Computed values

## (2×2)-O/Ru(0001) (0.25 ML, hcp hollow), C atom (bonded to H, 2 C and Hf; one of 10 alike) of intact adsorbed HfCp2Cl2, coverage 0.99 per nm²
r²SCAN on r²SCAN+rVV10 geometries results
Bader charge of C (ground state): -0.16 e
Bader charge of C (with the core hole, counting its charge): -1.28 e
adsorbate's gain of Bader electrons with the core hole (which overstates the charge transfer): 0.51
range of the initial-state C 1s shifts over the like atoms (highest less lowest): 0.33 eV

## bare GaN(10-10) surface, C atom (in C2H6ClSi; bonded to 3 H and Si; one of 2 alike) of reacted SiMe3Cl (split into C2H6ClSi (on Ga and N) and CH3 (on Ga)), coverage 1.01 per nm²
r²SCAN on r²SCAN+rVV10 geometries results
remark: other products may be lower
Bader charge of C (ground state): -0.81 e
Bader charge of C (with the core hole, counting its charge): -1.44 e
adsorbate's gain of Bader electrons with the core hole (which overstates the charge transfer): 0.17

## Si(100)-(2×1), with one H on each dimer atom, C atom (in C4H10AlO; bonded to 3 H and Al) of the adsorbed product of the step Si-H* + AlMe2(OiPr) → Si-AlMe(OiPr)* + CH4, coverage 0.85 per nm²
r²SCAN on r²SCAN+rVV10 geometries results
remark: the product may have lower forms
Bader charge of C (ground state): -0.75 e
Bader charge of C (with the core hole, counting its charge): -1.38 e
adsorbate's gain of Bader electrons with the core hole (which overstates the charge transfer): 0.25

## Mo(110) slab with a p(2×1) array of O adatoms in threefold-coordinated hollows (½ monolayer), C atom (in C2H6Ga; bonded to 3 H and Ga; one of 2 alike) of reacted GaMe3 (split into C2H6Ga (on O) and CH3 (on Mo)), coverage 0.89 per nm²
r²SCAN on r²SCAN+rVV10 geometries results
remark: other products may be lower
Bader charge of C (ground state): -0.41 e
Bader charge of C (with the core hole, counting its charge): -1.25 e
adsorbate's gain of Bader electrons with the core hole (which overstates the charge transfer): 0.32

## α-cristobalite SiO2(101) with 4.9 single silanols per nm², C atom (in a molecule with no bond to the surface; bonded to O and Co; one of 2 alike) of intact adsorbed CoCp(CO)2, coverage 0.61 per nm²
r²SCAN on r²SCAN+rVV10 geometries results
Bader charge of C (ground state): 0.96 e
Bader charge of C (with the core hole, counting its charge): 0.37 e
adsorbate's gain of Bader electrons with the core hole (which overstates the charge transfer): 0.06
range of the initial-state C 1s shifts over the like atoms (highest less lowest): 0.09 eV

## clean Al(111), C atom (bonded to H and 2 C; one of 3 alike) of intact adsorbed pyridine, coverage 0.91 per nm²
r²SCAN on r²SCAN+rVV10 geometries results
Bader charge of C (ground state): 0.00 e
range of the initial-state C 1s shifts over the like atoms (highest less lowest): 0.29 eV

## gaseous ethanethiol (EtSH), C atom (bonded to 3 H and C), isolated molecule
r²SCAN on r²SCAN+rVV10 geometries results
Bader charge of C (ground state): 0.04 e
Bader charge of C (with the core hole, counting its charge): -1.12 e

## clean Cu(111), C atom (bonded to H, O and 2 C) of intact adsorbed iPrOH, coverage 1.14 per nm²
r²SCAN on r²SCAN+rVV10 geometries results
Bader charge of C (ground state): 0.46 e
Bader charge of C (with the core hole, counting its charge): -0.61 e
adsorbate's gain of Bader electrons with the core hole (which overstates the charge transfer): 0.36

## Al2O3(0001) (α phase, clean surface), C atom (in C5H7O2; bonded to O and 2 C; one of 2 alike) of reacted acetylacetone (enol) (split into C5H7O2 (on Al) and H (on O)), coverage 0.73 per nm²
r²SCAN on r²SCAN+rVV10 geometries results
remark: other products may be lower; less sure, as electrons probably drifted into a level that the hole pulls down
Bader charge of C (with the core hole, counting its charge): -0.36 e
adsorbate's gain of Bader electrons with the core hole (which overstates the charge transfer): 0.24

## a-InGaZnO4 functionalized with OH at 6.9 groups/nm², C atom (bonded to 3 H and N; one of 8 alike) of intact adsorbed Ti(NMe2)4, coverage 0.86 per nm²
r²SCAN on r²SCAN+rVV10 geometries results
remark: one small patch, and a learned potential made the glass; the surface is metastable, as it has a lower form
Bader charge of C (ground state): 0.37 e
Bader charge of C (with the core hole, counting its charge): -0.77 e
adsorbate's gain of Bader electrons with the core hole (which overstates the charge transfer): 0.14
range of the initial-state C 1s shifts over the like atoms (highest less lowest): 0.70 eV

## a-HfO2 functionalized with OH at 6.7 groups/nm², C atom (bonded to 2 H, C and S) of intact adsorbed EtSH, coverage 0.84 per nm²
r²SCAN on r²SCAN+rVV10 geometries results
remark: one small patch, and a learned potential made the glass
Bader charge of C (ground state): -0.06 e
Bader charge of C (with the core hole, counting its charge): -1.08 e
adsorbate's gain of Bader electrons with the core hole (which overstates the charge transfer): 0.15

## ordered Hf0.5Zr0.5O2 in Pc, C(O)–H(i), polar orthorhombic phase, Hf and Zr in alternate (001) planes, charge +3, on the O site with 2 Zr at 2.04 to 2.16 Å and 1 Hf at 2.13 Å, atom: C with 1 H at 1.09 Å, 2 O at 1.45 to 1.46 Å, 1 Hf at 2.22 Å and 2 Zr at 2.54 to 2.65 Å, part of the defect
r²SCAN results
Bader charge of C (ground state): 0.42 e

## hydroxyl-terminated hexagonal La2O3(0001) with a surface OH density of 10.0 nm⁻², C atom (in C6H16HfN2; bonded to 2 H, N and C; one of 2 alike) of the adsorbed product of the step O-H* + O-Hf(NEtMe)3* → (O)2Hf(NEtMe)2* + HNEtMe (earlier: Hf(NEtMe)4 binds at O-H and loses NEtMe as HNEtMe), coverage 0.83 per nm²
r²SCAN on r²SCAN+rVV10 geometries results
remark: one of several forms of this termination; the surface is metastable, as it has a lower form; the product may have lower forms
Bader charge of C (ground state): 0.40 e
range of the initial-state C 1s shifts over the like atoms (highest less lowest): 0.15 eV

## O-terminated TiN(111) (1 ML of O on the sites of the next N layer, with H on one third of the O atoms), C atom (in C5H9N2, which has no bond to the surface; bonded to H and 2 N) of reacted 1,3-dimethylimidazol-2-ylidene (turned into C5H9N2 (with H from the slab, with no bond to the surface)), coverage 1.08 per nm²
r²SCAN on r²SCAN+rVV10 geometries results
remark: an idealized termination; other products may be lower; a charge-transfer final state, so the main line may lie higher
Bader charge of C (with the core hole, counting its charge): -0.28 e
adsorbate's gain of Bader electrons with the core hole (which overstates the charge transfer): 1.06

## gaseous isopropoxodimethylaluminium dimer ([AlMe2(OiPr)]2), C atom (bonded to 3 H and Al; one of 4 alike), isolated molecule
r²SCAN on r²SCAN+rVV10 geometries results
Bader charge of C (ground state): -0.65 e
Bader charge of C (with the core hole, counting its charge): -1.34 e

## gaseous dimethoxydimethylsilane (SiMe2(OMe)2), C atom (bonded to 3 H and Si; one of 2 alike), isolated molecule
r²SCAN on r²SCAN+rVV10 geometries results
Bader charge of C (ground state): -0.77 e
Bader charge of C (with the core hole, counting its charge): -1.37 e

## hydroxylated monoclinic ZrO2(-111), with 4.5 bridging OH per nm², C atom (in C6H5S; bonded to H and 2 C; one of 5 alike) of reacted PhSH (split into C6H5S (on Zr) and H (on O)), coverage 0.75 per nm²
r²SCAN on r²SCAN+rVV10 geometries results
remark: other products may be lower
Bader charge of C (ground state): 0.06 e
Bader charge of C (with the core hole, counting its charge): -1.24 e
adsorbate's gain of Bader electrons with the core hole (which overstates the charge transfer): 0.17
range of the initial-state C 1s shifts over the like atoms (highest less lowest): 0.21 eV

## gaseous (tert-butyl)phosphine (PH2(tBu)), C atom (bonded to 3 H and C; one of 3 alike), isolated molecule
r²SCAN on r²SCAN+rVV10 geometries results
Bader charge of C (ground state): -0.04 e
Bader charge of C (with the core hole, counting its charge): -1.08 e
range of the initial-state C 1s shifts over the like atoms (highest less lowest): 0.06 eV

## 4H-silicon carbide in P63mc, C(i)–N(i), 4H polytype, charge +1, on the Si site with 4 C at 1.89 to 1.90 Å and the C site with 4 Si at 1.88 to 1.90 Å, atom: C with 2 C at 1.34 to 1.42 Å and 1 Si at 1.71 Å, part of the defect
r²SCAN results
Bader charge of C (ground state): -0.80 e

## NiSi(010) (clean surface, Pnma indexing, b = shortest axis), C atom (in CH2F; bonded to 2 H and F, and to Si of the surface) of reacted CH2F2 (split into CH2F (on Si) and F (on Si)), coverage 0.89 per nm²
r²SCAN on r²SCAN+rVV10 geometries results
remark: the thin slab distorts; the surface is metastable, as it has a lower form; other products may be lower
Bader charge of C (ground state): -0.15 e
Bader charge of C (with the core hole, counting its charge): -0.73 e
adsorbate's gain of Bader electrons with the core hole (which overstates the charge transfer): 0.44

## gaseous (1,3-cyclohexadiene)(methylcyclopentadienyl)iridium (Ir(MeCp)(chd)), C atom (bonded to 2 H and 2 C; one of 2 alike), isolated molecule
r²SCAN on r²SCAN+rVV10 geometries results
Bader charge of C (ground state): 0.05 e
Bader charge of C (with the core hole, counting its charge): -1.09 e

## Si-terminated bare CoSi2(111) surface (outermost trilayer Si-Co-Si), C atom (bonded to 3 H and C; one of 2 alike) of intact adsorbed HNEt2, coverage 0.91 per nm²
r²SCAN on r²SCAN+rVV10 geometries results
Bader charge of C (ground state): 0.03 e
range of the initial-state C 1s shifts over the like atoms (highest less lowest): 0.19 eV

## gaseous tetramethoxohafnium (Hf(OMe)4), C atom (bonded to 3 H and O; one of 4 alike), isolated molecule
r²SCAN on r²SCAN+rVV10 geometries results
Bader charge of C (ground state): 0.60 e
Bader charge of C (with the core hole, counting its charge): -0.50 e

## Si0.5Ge0.5(100)(2×1) surface with one hydrogen atom bonded to each end of every dimer, C atom (bonded to H, C and N; one of 2 alike) of intact adsorbed 1,3-dimethylimidazol-2-ylidene, coverage 0.82 per nm²
r²SCAN on r²SCAN+rVV10 geometries results
remark: one random arrangement of the alloy; at best metastable, as a reacted form is lower; a bond of the surface opens; less sure, as electrons probably drifted into a level that the hole pulls down
Bader charge of C (with the core hole, counting its charge): -0.78 e
adsorbate's gain of Bader electrons with the core hole (which overstates the charge transfer): 0.30

## 0.25 ML O(fcc)/Ir(111)-(2×2), C atom (bonded to 3 H and N; one of 2 alike) of intact adsorbed HNMe2, coverage 0.98 per nm²
r²SCAN on r²SCAN+rVV10 geometries results
Bader charge of C (ground state): 0.26 e
Bader charge of C (with the core hole, counting its charge): -0.81 e
adsorbate's gain of Bader electrons with the core hole (which overstates the charge transfer): 0.32

## gaseous bis(tert-butylimido)bis(dimethylamido)tungsten (W(NtBu)2(NMe2)2), C atom (bonded to N and 3 C; one of 2 alike), isolated molecule
r²SCAN on r²SCAN+rVV10 geometries results
Bader charge of C (ground state): 0.46 e
Bader charge of C (with the core hole, counting its charge): -0.64 e

## clean W(110), C atom (in C8H13Pt; bonded to H and 2 C) of reacted Pt(MeCp)Me3 (split into C8H13Pt (on W) and CH3 (on W)), coverage 0.88 per nm²
r²SCAN on r²SCAN+rVV10 geometries results
remark: other products may be lower
Bader charge of C (ground state): -0.08 e
Bader charge of C (with the core hole, counting its charge): -1.24 e
adsorbate's gain of Bader electrons with the core hole (which overstates the charge transfer): 0.87

## titanium monosilicide (TiSi) in Pnma, C bound to the Ti vacancy, C next to 2 Si and 3 Ti
r²SCAN results
Bader charge of C: -2.23 e
Bader volume of C: 13.6 Å³

## bare TiSi2 (001) substrate (C54 phase), C atom (in C4H10N; bonded to 3 H and C, and to Ti of the surface) of reacted Ta(NtBu)(NEt2)3 (split into C12H29N3Ta (on Si and Ti) and C4H10N (on Si and Ti)), coverage 0.64 per nm²
r²SCAN on r²SCAN+rVV10 geometries results
remark: the thin slab distorts; the surface is metastable, as it has a lower form; other products may be lower
Bader charge of C (ground state): -0.13 e
Bader charge of C (with the core hole, counting its charge): -1.14 e
adsorbate's gain of Bader electrons with the core hole (which overstates the charge transfer): 0.49